DFT results

crystal  symmetry  method  enthalpy of formation [eV/atom]  measured
rocksalt YBi  Fm-3m, no. 225  r²SCAN+rVV10  -1.1  formation enthalpy = -44 kcal/mol (NaCl type)